DFT results

[DFT-LDA] (100)-oriented ScCoH3 surface (Cmcm, no. 63), 5.2 Å thin film: magnetic moment = 0.07 μ_B/atom
[r²SCAN] CrNi6Sn (P4/mmm, no. 123), Ti-on-Cr substitution (TiCr), 1 of 4 replaced: DOS near EF (about ±0.4 eV) = 0.947 states/eV per atom, spin polarization ratio near the Fermi energy = 33.55 %, net μ_spin per cell = 6.583 μ_B, largest local spin magnetic moment μ_spin = 2.523 μ_B
[GGA-PBEsol] TaNbCo5Ni (P4/mmm), Fe substituting for Co (next to 8 Co and 4 Nb), 1 in 20: DOS near EF (about ±0.4 eV) = 0.956 states/eV per atom, spin polarization ratio near the Fermi energy = -7.37 %, net μ_spin per cell = 2.933 μ_B, largest local spin magnetic moment μ_spin = 1.271 μ_B
[r2SCAN+rVV10] (100)-oriented Co6Pd surface (I4/mmm, no. 139), 5.1 Å thin film (remark: doubtful: the cells may differ in a second way, such as a distortion that only some of them made, so their differences needn't come from the stated change): E_vac − EF = 4.58 eV
[GGA-PBEsol] Zn6S3Se2Te (P3m1, no. 156), neutral S-site vacancy (VS) (site 3 of 3), 36-atom simulation cell: computed widest DOS gap near the Fermi level EF = 0.245 eV, computed energy gap between occupied and unoccupied states = 0.245 eV
[r²SCAN] (101)-oriented Hf5RhSb2 surface (I4/mcm, no. 140), 7.3 Å thin film: ⟨dNN⟩ = 2.733 Å, film thickness measured between the outermost atomic centers = 6.281 Å, minimum interatomic distance = 2.526 Å
[DFT-LDA] (11-20)-oriented Pb2CdSTe2 surface (P-3m1, no. 164), 8.7 Å thin film: E_vac − E_CBM = 4.20 eV
[GGA-PBEsol] Y2CuSe (Cmcm), (100) surface, 11.6 Å film: E_vac − EF = 2.90 eV